DFT results

Within GGA-PBEsol, BeCdSSe [P3m1, #156] is found to have a lattice constant a of 3.798 Å, a lattice constant c of 6.580 Å, a density of 4.697 g/cm³ and a mean distance to the nearest neighbour of 2.284 Å.

Cu4InO8Y3 [R-3m, #166] was studied in GGA-PBEsol, where its elastic Debye temperature equals 344.0 K.

Al3BP4 [R3m, #160] (constrained to the Al3BAs4 lattice) was studied in HSE06, where its calculated smallest direct gap equals 1.563 eV.

TiNbGaC [P63mc] was studied in HSE06, where its density of states within about 0.2 eV of the Fermi level equals 0.241 states/eV per atom.